- Re$_2$Si (space group #194), constrained to the Fe$_2$Si lattice: DFT (PBEsol) density of states within about 0.2 eV of the Fermi level 0.844 states/eV per atom
- CdSn$_3$S$_4$ (space group #99): DFT (PBEsol) (remark: doubtful) density of states within about 0.2 eV of the Fermi level 0.114 states/eV per atom
- HfPdSe$_4$ (space group #10), constrained to the HfPdTe$_4$ lattice: DFT (PBEsol) density of states within about 0.2 eV of the Fermi level 0.272 states/eV per atom
- Ca$_7$La (space group #187), (0001)-plane biaxial strain: -3%, cell clamped out of plane: LDA+SOC density of states within about 0.2 eV of the Fermi level 1.538 states/eV per atom
- W3Ge2Si4 (space group Fmm2): DFT (PBE) density of states within about 0.2 eV of the Fermi level 0.117 states/eV per atom
- TiMo$_3$ (space group #223): DFT (PBEsol) density of states within about 0.2 eV of the Fermi level 0.934 states/eV per atom
- NbWGeSi$_3$ (space group #8), P = 2 GPa: r2SCAN meta-GGA density of states within about 0.2 eV of the Fermi level 0.240 states/eV per atom
- AuGaH$_4$ (space group #65): rev-vdW-DF2 density of states within about 0.2 eV of the Fermi level 0.014 states/eV per atom